Calculated properties

We ran detailed balance with unit sticking on rev-vdW-DF2 on C2H6 on the Al-terminated (110) surface of Al3Ti (remark: this method missed its lab check on binding energies) and found that its log10 of the desorption rate constant in s⁻¹ at 200 °C is 11.9, its log10 of the desorption rate constant in s⁻¹ at 300 °C is 12.1 and its log10 of the desorption rate constant in s⁻¹ at 400 °C is 12.2.
We ran detailed balance with unit sticking on optB88-vdW//rev-vdW-DF2 on cyclo[C(CH3)CH2CH2CH2CH] on Si-terminated PtSi(011) (axes b < a < c) (remark: the same calculation in rev-vdW-DF2 missed its lab check on binding energies) and found that its log10 of the desorption rate constant in s⁻¹ at 200 °C is -0.1, its log10 of the desorption rate constant in s⁻¹ at 300 °C is 3.1 and its log10 of the desorption rate constant in s⁻¹ at 400 °C is 5.3.
We ran detailed balance with unit sticking on rev-vdW-DF2 on SiBr3Cl(ads) on TiSi(210) (Si-term., b < c < a) (remark: this method missed its lab check on binding energies) and found that its log10 of the desorption rate constant in s⁻¹ at 200 °C is 9.5, its log10 of the desorption rate constant in s⁻¹ at 300 °C is 10.7 and its log10 of the desorption rate constant in s⁻¹ at 400 °C is 11.5.
When H2O adsorbed on the Al-terminated (110) surface of γ-TiAl is calculated with detailed balance with unit sticking on optB88-vdW//rev-vdW-DF2 (remark: the same calculation in rev-vdW-DF2 missed its lab check on binding energies), the log10 of the desorption rate constant in s⁻¹ at 200 °C is 9.5, the log10 of the desorption rate constant in s⁻¹ at 300 °C is 10.3 and the log10 of the desorption rate constant in s⁻¹ at 400 °C is 10.9.
When Mo/N-terminated β-Mo2N(001) with adsorbed MoO2 is calculated with detailed balance with unit sticking on RPBE//rev-vdW-DF2 (remark: the same calculation in rev-vdW-DF2 missed its lab check on binding energies), the log10 of the desorption rate constant in s⁻¹ at 200 °C is -33.3, the log10 of the desorption rate constant in s⁻¹ at 300 °C is -24.2 and the log10 of the desorption rate constant in s⁻¹ at 400 °C is -17.9.
We ran detailed balance with unit sticking on optB88-vdW//rev-vdW-DF2 on SiF4 adsorbed on W(110) (remark: the same calculation in rev-vdW-DF2 missed its lab check on binding energies) and found that its log10 of the desorption rate constant in s⁻¹ at 200 °C is 12.1, its log10 of the desorption rate constant in s⁻¹ at 300 °C is 12.5 and its log10 of the desorption rate constant in s⁻¹ at 400 °C is 12.7.
We ran detailed balance with unit sticking on r2SCAN+rVV10//rev-vdW-DF2 on AlCl3 adsorbed on Cu(111) (remark: the same calculation in rev-vdW-DF2 missed its lab check on binding energies) and found that its log10 of the desorption rate constant in s⁻¹ at 200 °C is -1.4, its log10 of the desorption rate constant in s⁻¹ at 300 °C is 1.5 and its log10 of the desorption rate constant in s⁻¹ at 400 °C is 3.6.
We ran detailed balance with unit sticking on r2SCAN+rVV10//rev-vdW-DF2 on Hhfac adsorbed on Rh(111) (Hhfac: hexafluoroacetylacetone (enol)) (remark: the same calculation in rev-vdW-DF2 missed its lab check on binding energies; the slab's lower magnetic state isn't used) and found that its log10 of the desorption rate constant in s⁻¹ at 200 °C is -7.6, its log10 of the desorption rate constant in s⁻¹ at 300 °C is -2.9 and its log10 of the desorption rate constant in s⁻¹ at 400 °C is 0.3.